Calculated properties

rev-vdW-DF2 gives the band of the bend of OH bonded to Hf and Si (one mode per cell) at the reacting site before the step O-HfCl3* + HCOOH → O-HfCl2(O2CH)* + HCl (earlier: HfCl4 binds at O-H and loses Cl as HCl) on hydroxylated α-cristobalite SiO2(101) (single silanols, 4.9 OH/nm²) (1.6 nm² cell) (remark: not checked against measurements) an IR intensity per cell with the field normal to the surface of 110 km/mol.